DFT results

At the PET-OMat-S+D3(BJ) (machine-learned potential) level, silicon at the nitrogen position (SiN) (6-fold site) in wurtsalt ZrZnN₂ (substituted fraction x = 1/18) shows a substitution energy E_sub of 4.08 eV.
According to TPSS, Mn substituting for Cr in a sheet of CrI3 (1 in 8) has a net spin magnetic moment per cell of 25 μB and a max. atomic spin moment m_s of 3.900 μB.